When BaCeW2N6 [Amm2] is calculated with DFT (r2SCAN), the average Ba Bader charge is 1.49 e, the average Ce Bader charge is 2.14 e, the average W Bader charge is 2.55 e and the average N Bader charge is -1.45 e.

When VFeB4 [P6/mmm] is calculated with DFT (r2SCAN), the average V Bader charge is 1.35 e, the average Fe Bader charge is 0.78 e and the average B Bader charge is -0.53 e.

We ran DFT (r2SCAN) on Y20Si12C [P2/m] and found that its average Y Bader charge is 1.51 e, its average Si Bader charge is -2.24 e and its average C Bader charge is -2.52 e.

We ran DFT (r2SCAN) on Sc2AgGa2 [C2/m] and found that its average Sc Bader charge is 1.53 e, its average Ag Bader charge is -0.96 e and its average Ga Bader charge is -1.04 e.

We ran r²SCAN+rVV10 on K2ZrSe3 [Cmcm] and found that its average K Bader charge is 0.83 e, its average Zr Bader charge is 1.96 e and its average Se Bader charge is -1.21 e.

We ran r²SCAN+rVV10 on La6AgTe8 [R-3] and found that its average Ag Bader charge is 0.18 e, its average La Bader charge is 1.57 e and its average Te Bader charge is -1.20 e.

We ran r²SCAN+rVV10 on BaRh2Sb [R-3m] and found that its average Ba Bader charge is 1.26 e, its average Rh Bader charge is -0.63 e and its average Sb Bader charge is 0.00 e.

When K5FeO4 [Pbca] is calculated with r²SCAN+U, the average K Bader charge is 0.80 e, the average Fe Bader charge is 1.65 e and the average O Bader charge is -1.41 e.

When La4MgIn12 [Im-3m] is calculated with DFT (r2SCAN), the average La Bader charge is 1.33 e, the average Mg Bader charge is 1.46 e and the average In Bader charge is -0.56 e.

We ran DFT (r2SCAN) on Hf2NiN [Cmcm] and found that its average Hf Bader charge is 1.60 e, its average Ni Bader charge is -1.23 e and its average N Bader charge is -1.97 e.

When HfPd2Bi [P4/mmm] is calculated with DFT (r2SCAN), the average Hf Bader charge is 1.79 e, the average Pd Bader charge is -0.89 e and the average Bi Bader charge is 0.00 e.

We ran r²SCAN+rVV10 on Cs3Sb [P63/mmc] and found that its average Cs Bader charge is 0.63 e and its average Sb Bader charge is -1.90 e.

When TbNiSb2 [P4/nmm] is calculated with DFT (r2SCAN), the average Tb Bader charge is 1.58 e, the average Ni Bader charge is -0.38 e and the average Sb Bader charge is -0.60 e.

When SrV2As2 [I4/mmm] is calculated with DFT (r2SCAN), the average Sr Bader charge is 1.44 e, the average V Bader charge is 0.88 e and the average As Bader charge is -1.60 e.

When C17H15IO2S [P-1] is calculated with r²SCAN+rVV10, the average C Bader charge is 0.01 e, the average H Bader charge is 0.05 e, the average O Bader charge is -1.25 e, the average S Bader charge is 1.37 e and the average I Bader charge is 0.13 e.

When Mn4GeS8 [R-3m] is calculated with DFT (r2SCAN), the average Mn Bader charge is 1.33 e, the average Ge Bader charge is 1.12 e and the average S Bader charge is -0.81 e.

When Ag2HgSnSe2S2 [Fmm2] is calculated with r²SCAN+rVV10, the average Ag Bader charge is 0.38 e, the average Hg Bader charge is 0.51 e, the average Sn Bader charge is 1.42 e, the average Se Bader charge is -0.59 e and the average S Bader charge is -0.76 e.

When CsCeS2F [P2_1/m] is calculated with r²SCAN+rVV10, the average Cs Bader charge is 0.86 e, the average Ce Bader charge is 2.08 e, the average S Bader charge is -1.10 e and the average F Bader charge is -0.76 e.

We ran DFT (r2SCAN) on TiMo7 [R-3m] and found that its average Ti Bader charge is 1.16 e and its average Mo Bader charge is -0.17 e.

We ran r²SCAN+rVV10 on Tl2CaMgBr6 [R-3] and found that its average Tl Bader charge is 0.73 e, its average Ca Bader charge is 1.56 e, its average Mg Bader charge is 1.72 e and its average Br Bader charge is -0.79 e.

When hcp Kr [P63/mmc] is calculated with r²SCAN+rVV10, the average Kr Bader charge is 0.00 e.

When ordered Sr0.5Ca0.5Zn [P4/mmm] is calculated with DFT (r2SCAN), the average Sr Bader charge is 1.21 e, the average Ca Bader charge is 1.30 e and the average Zn Bader charge is -1.26 e.

When Hf4CoAg [P4/mmm] is calculated with DFT (r2SCAN), the average Hf Bader charge is 0.61 e, the average Co Bader charge is -1.33 e and the average Ag Bader charge is -1.11 e.

When Pt2InS3 [P-3m1] is calculated with DFT (r2SCAN), the average Pt Bader charge is 0.17 e, the average In Bader charge is 0.91 e and the average S Bader charge is -0.42 e.

When Y5Rh2Sb [I4/mcm] is calculated with DFT (r2SCAN), the average Y Bader charge is 1.39 e, the average Rh Bader charge is -2.41 e and the average Sb Bader charge is -2.15 e.

When V6Mo5Fe [Immm] is calculated with DFT (r2SCAN), the average V Bader charge is 0.67 e, the average Mo Bader charge is -0.66 e and the average Fe Bader charge is -0.75 e.

We ran DFT (r2SCAN) on Li8Sb2Po [Immm] and found that its average Li Bader charge is 0.87 e, its average Sb Bader charge is -2.55 e and its average Po Bader charge is -1.83 e.

We ran r²SCAN+rVV10 on Cu2CdI4 [P-42m] and found that its average Cu Bader charge is 0.38 e, its average Cd Bader charge is 0.80 e and its average I Bader charge is -0.39 e.

When YPdAg [I4mm] is calculated with DFT (r2SCAN), the average Y Bader charge is 1.69 e, the average Pd Bader charge is -1.05 e and the average Ag Bader charge is -0.64 e.

We ran r²SCAN+rVV10 on Ca3SbP [Pmma] and found that its average Ca Bader charge is 1.39 e, its average Sb Bader charge is -2.06 e and its average P Bader charge is -2.12 e.

We ran DFT (r2SCAN) on Ba2Zn3Al4Ge [P-4m2] and found that its average Ba Bader charge is 1.17 e, its average Zn Bader charge is -0.96 e, its average Al Bader charge is 0.52 e and its average Ge Bader charge is -1.56 e.

We ran r²SCAN+U on MnNpBr6 [R-3] and found that its average Mn Bader charge is 1.39 e, its average Np Bader charge is 2.18 e and its average Br Bader charge is -0.59 e.